* monoclinic Ag2CdSiSe2Te2 in #5: DFT-PBEsol formation enthalpy -0.2 eV atom⁻¹
* V2Ru in P-3m1: MACE-MPA-0 (machine-learned potential) formation enthalpy -0.3 eV atom⁻¹